Computed values

Li₁₄MnCuO₉ [P3, #143]
functional: HSE06
net spin moment: 0.24 μ_B/atom

MgZnSe₂ [Pmn2₁, #31], (100) surface plane, d_slab = 8.2 Å
functional: PBEsol
E_surf: 0.44 J/m^2

InAsS3, P substituting for As in a sheet, 1 in 4
functional: HSE06
calculated widest band gap in the vicinity of the Fermi level: 1.400 eV
calculated E_gap (HOMO-LUMO): 1.400 eV

Ca₆TaO₈ [Fm-3m, #225]
functional: BEEF-vdW
density of states within about 0.4 eV of the Fermi energy: 0.325 states/eV per atom

RaCuB₂O₅ [C2, #5], neutral vacancy on the B sublattice (V_B), 27 atoms/cell
functional: HSE06
calculated E_gap (HOMO-LUMO): 1.956 eV
total magnetization of the cell: 4 μB
largest atomic spin magnetic moment: 0.794 μB

Ru₃Al₂B₂ [Cmmm, #65], (100) surface plane, d_slab = 7.6 Å
functional: r2SCAN
E_surf: 2.80 J/m^2

Nb₂AlC MAX phase, Cd-on-Al substitution (Cd_Al), 25% Cd doping
functional: HSE06
density of states within about 0.4 eV of the Fermi energy: 0.325 states/eV per atom

BaPt₃Cu₂ [P6/mmm, #191], La-on-Ba substitution (La_Ba), sublattice concentration 1/6
functional: r2SCAN
density of states within about 0.4 eV of the Fermi energy: 0.438 states/eV per atom

Cu₅Ge [C2/m, #12], (100) surface plane, d_slab = 11.4 Å
functional: r2SCAN+SOC
remark: doubtful: it includes the strain energy of another functional's geometry
E_surf: 1.53 J/m^2

Ca2PdAl3 [R-3m], neutral Al vacancy, 24-atom cell, from the pure elements
functional: MACE-MPA-0 (machine-learned potential)
formation energy: 1.44 eV

Eu (europium) [P6₃/mmc, #194]
functional: OFR2
calculated Eg: 0.00 eV
lab value: Eu (phase not stated): band gap 0 eV (metallic, no gap)

monoclinic nickel tungstate, Pb-on-Ni substitution (Pb_Ni), sublattice concentration 1/4
functional: HSE06
remark: not the ground state
length of lattice vector a: 4.786 Å
unit-cell edge length b: 5.802 Å
length of lattice vector c: 5.033 Å
average distance from the impurity site to the 6 nearest atoms: 2.393 Å
change in average atomic volume: 8.831 %

Ti4Co3Pd [C2/m]
functional: MACE-MPA-0 (machine-learned potential)
volume per atom: 14.0 Å³ per atom

Ag₂CuSnSe₄ [I-42m, #121], (100) surface plane, d_slab = 5.7 Å
functional: r2SCAN
calculated Eg: 0.00 eV

BaCu2P2 [P4/nmm], (100) surface, 4.2 Å film
functional: MACE-MPA-0 (machine-learned potential)
E_surf: 0.57 J/m^2

PdPt₅CoAl₂ [Fmm2, #42]
functional: r2SCAN
formation energy from the elements: -0.64 eV atom⁻¹

Sc₁₀Bi₅Sb₃Te₂ [Amm2, #38]
functional: PET-OMat-S (machine-learned potential)
bulk elastic modulus: 60 GPa

V2WMoSi8 [P2/m], Sn substituting for Si (next to 1 Mo, 5 Si, 2 V and 2 W), 1 in 16
functional: HSE12s+SOC
density of states within about 0.4 eV of the Fermi energy: 0.278 states/eV per atom

Sc₆PtTe₂ [P-62m, #189]
functional: HSE06
calculated Eg: 0.00 eV

Sn₃Ge₅ [P-4m2, #115], Sb-on-Ge substitution (Sb_Ge) (next to 2 Ge and 2 Sn), sublattice concentration 1/20
functional: r2SCAN
density of states within about 0.4 eV of the Fermi energy: 0.130 states/eV per atom

ScCoTiSi2 [C2/m], (010) surface, 5.8 Å film
functional: r2SCAN
density of states within about 0.2 eV of the Fermi energy: 0.894 states/eV per atom

MgCdHg₈S₈Se₂ [C2, #5]
functional: optPBE-vdW
MgHg₄S₄Se–CdHg₄S₄Se mixing energy (Imm2 endmembers as reference): 0.466 meV/atom

rock salt titanium nitride
functional: WC
density of states within about 0.4 eV of the Fermi energy: 0.415 states/eV per atom

La6Bi3SbTe2 [C2/m]
functional: PBEsol
remark: doubtful: it relaxed to a cell whose proportions differ from the given one's by over 8%
density of states within about 0.4 eV of the Fermi energy: 0.407 states/eV per atom

TiS [P-6m2], N substituting for S, 1 in 18
functional: PBEsol
density of states within about 0.4 eV of the Fermi energy: 0.414 states/eV per atom

Nb₃Au₂ [I4/mmm, #139], As-on-Au substitution (As_Au), sublattice concentration 1/10
functional: PBEsol
ΔE_sub: 0.04 eV

CoPt₄ [I4/mmm, #139], neutral vacancy on the Pt sublattice (V_Pt) (next to 12 Pt), 25 atoms/cell
functional: r2SCAN
average outward displacement of the defect's nearest neighbors: -0.045 Å
maximum atomic displacement in the host lattice: 0.060 Å

Ba₈RhPtAg₂ [P2/m, #10], neutral antisite Rh on the Ag sublattice (Rh_Ag), 24 atoms per supercell, pure elements as reference
functional: PET-OMat-S (machine-learned potential)
formation energy: 0.30 eV

Cd₃ZnS₃Te [R3m, #160]
functional: PET-MAD-S 1.6 (machine-learned potential)
VRH shear modulus G: 18.50 GPa
modulus of elasticity (Hill average): 50.00 GPa
elastic stiffness constant C11: 83.73 GPa
elastic stiffness constant C12: 40.57 GPa
elastic stiffness constant C13: 40.58 GPa
elastic stiffness constant C33: 93.22 GPa

BaSrPt [F-43m], Cu substituting for Pt, 1 in 8
functional: HSE06
remark: doubtful: it includes the strain energy of another functional's geometry
ΔE_sub: 2.09 eV

LaPdGaAl [R3m, #160]
functional: PBEsol
remark: without LO-TO splitting
maximum zone-center phonon frequency (no LO-TO splitting): 296 1/cm

WMo₃Se₆Te₂ [Imm2, #44]
functional: r2SCAN
calculated widest band gap in the vicinity of the Fermi level: 0.850 eV
calculated E_gap (HOMO-LUMO): 0.850 eV